vacant As site near the boundary between Al₂O₃ and In₀.₅Ga₀.₅As(110), 0.6 Å into the In0.5Ga0.5As from interface 1, the upper (110) face of In0.5Ga0.5As against Al2O3, at a site bonded to 1 Al + 2 Ga + 1 In; HSE06 hybrid DFT (remark: one site in one model; this method missed its lab check); isotropic hyperfine coupling constant A_iso of the 69Ga nucleus with the most spin density, charge state 0 1159.6 MHz
N vacancy with added H and F near the interface of Si3N4 on the polar faces of GaN, a-Si₃N₄/GaN(0001) Ga-face, interface 1, 1.2 Å into the a-Si₃N₄; HSE06 hybrid DFT (remark: one site in one model; this method missed its lab check); isotropic hyperfine coupling constant A_iso of the 69Ga nucleus with the most spin density, charge state 0 2006.8 MHz